1. NaLiBeF4 in Pnma: DFT-r2SCAN mean atomic volume 10.8 Å3/atom